Simulation summary

With DFT-r2SCAN, we obtain for an O atom (bonded to 1 In and 2 Ga; 2.65 Å from the defect) at an O vacancy (charge 0; the missing O was bonded to 3 In; nearest metals In at 1.9 Å, In at 2.1 Å, In at 2.4 Å, Ga at 3.3 Å and Ga at 3.6 Å) in InGaZnO$_4$ (amorphous, low density, 4.75 g/cm³) (remark: such values missed their lab check; a learned potential made the glass) a quadrupole coupling C_Q of ¹⁷O of 5.33 MHz and a field-gradient asymmetry η of 0.59.